With HISS+SOC, we obtain for the (010) surface of TaNiP [Pnma] (5.3 Å film) (remark: doubtful: it includes the strain energy of another functional's geometry) a specific surface energy of 2.6 J/m².
With hybrid DFT (HSE06), we obtain for the (0 0 1) LiO surface [Pnma, #62] (9.2 Å thin film) a specific surface energy of 0.9 J/m².
Calculations on the (11-20) Na6AsBi surface [P-6m2, #187] (7.9 Å thin film) with DFT-PBEsol yield a specific surface energy of 0.4 J/m².
With DFT (r2SCAN), we obtain for the (10-11) surface of Mn3Ga4 [R-3m] (3.5 Å film) a specific surface energy of 1.2 J/m².